formula & space group & lab value & theory & ΔH$_f$ [eV per atom] \\
\hline
SrCa3N2F2 & R-3m & - & HSE06 & -2.00 \\
NiIn8Te6 & Fm-3m & - & r2SCAN & -0.23 \\
triclinic Mo$_2$NbLi$_3$Se$_4$ & P$\bar{1}$, No. 2 & - & r²SCANh & -1.00 \\
trigonal Ga$_4$Mg$_2$O$_2$S$_5$Cl$_2$ & P3m1, No. 156 & - & r²SCAN+rVV10 & -1.46 \\
orthorhombic Pd$_3$Cs$_2$Te$_4$ & Fmmm, No. 69 & - & r²SCAN+rVV10 & -0.75 \\
orthorhombic CuGeAsS & Pca2$_1$, No. 29 & - & r2SCAN & -0.24 \\
triclinic Ti$_6$Sc$_{13}$RbS$_{32}$ & P$\bar{1}$, No. 2 & - & r²SCAN+rVV10 & -1.92 \\
Th4CN3 & R-3m & - & r2SCAN & -1.41 \\
monoclinic Bi$_{15}$Ni$_{25}$S$_{16}$ & Pm, No. 6 & - & r²SCAN+rVV10 & -0.31 \\
monoclinic ZrAc$_2$CaTe$_6$ & P2$_1$/c, No. 14 & - & r²SCAN+rVV10 & -1.63 \\
orthorhombic WTaAuO$_6$ & C222$_1$, No. 20 & - & r2SCAN & -2.19 \\
zinc-blende ZnS & F-43m & formation enthalpy = -202.9 kJ/mol (sphalerite, 298 K) & r²SCANh & -1.03 \\
orthorhombic Bi$_2$TeS$_2$ & Pnma, No. 62 & - & rev-vdW-DF2 & -0.30 \\
tetragonal In$_8$As$_7$PS$_{32}$ & P$\bar{4}$, No. 81 & - & r²SCAN+rVV10 & -0.33 \\
monoclinic Sc$_3$C$_2$ & C2/m, No. 12 & - & r2SCAN & -0.58 \\
monoclinic Al$_2$Zn$_2$Se$_5$ & C2, No. 5 & - & HSEsol & -0.94 \\